{"compound": "TiNb₃O₆", "space_group": "#148", "method": "HSE06", "computed VBM–CBM gap [eV]": 1.36}